MgSnO₂ [Pm, #6], P = 2.5 GPa by optB88-vdW => calculated lowest direct bandgap 1.573 eV
SnGe5 [I-4m2] by r²SCAN => electronic DOS in a window of about ±0.2 eV centered on the Fermi energy 0.016 states/eV per atom
NbVO₄ [I4̄m2, #119] by GGA-PBE => ρ_calc 4.645 g/cm³, average nearest-neighbor distance 1.987 angstrom, a-axis length 3.884 angstrom, lattice constant c 9.850 angstrom, average of the 6 shortest interatomic distances from the V site 2.020 angstrom
bcc Fe [Im-3m], -3% biaxial strain in the (001) plane by GGA-PBEsol => electronic DOS in a window of about ±0.2 eV centered on the Fermi energy 0.976 states/eV per atom, mean Fermi speed 3.967 10⁵ m/s, spin polarisation in the vicinity of the Fermi level 43.98 %, max. atomic spin moment ms 2.173 μB [measured: unstrained Fe (α, Im-3m): ordered moment 2.175 μB (for Fe, 300 K, spin moment)]
silicon(IV) oxide [P6₂22, #180], (112̄0) in-plane biaxial strain of +1% by r²SCAN => a-axis length 5.087 angstrom, lattice constant c 5.600 angstrom, ρ_calc 2.410 g/cm³, average nearest-neighbor distance 1.612 angstrom, minimum distance from Si to its nearest neighbors 1.610 angstrom, maximum first-shell Si–neighbour separation r_max 1.614 angstrom [measured: unstrained SiO2 (β-quartz, P6222): a = 5.01, c = 5.47 Å, density 2533 kg/m³ (high-temperature phase)]
Co3Al [P-3m1] by GGA-PBE (remark: not the ground state) => mean Fermi speed 2.480 10⁵ m/s, spin polarisation in the vicinity of the Fermi level -51.61 %, max. atomic spin moment ms 1.690 μB, orientationally averaged unscreened plasma frequency 5.187 eV, intraband plasma energy for polarisation parallel to the basal plane 5.221 eV, unscreened plasma frequency along c 5.118 eV
AlInSeTe₂, atomically thin sheet, lattice parameters set to SbInSeTe₂ values by RPBE (remark: doubtful) => work function 5.45 eV
plumbous oxide, atomically thin sheet, -3% in-plane uniaxial strain perpendicular to the shortest lattice vector by GGA-PBE => calculated lowest direct bandgap 2.521 eV